{"formula": "trigonal ordered Hf₀.₂₅Zr₀.₇₅Se₂", "sg": "#164", "case": "+1% biaxial strain in the (0001) plane", "xc": "PBE+D3(BJ)", "energy relative to the unstrained cell [meV/atom]": 1.949, "mean in-plane stress, positive in tension [GPa]": 1.305}
{"formula": "TiBiFe2O6", "sg": "R3", "case": "+4.5% biaxial strain in the (0001) plane, other dimensions held", "xc": "PBEsol", "remark": "doubtful", "energy relative to the unstrained cell [meV/atom]": 49.80}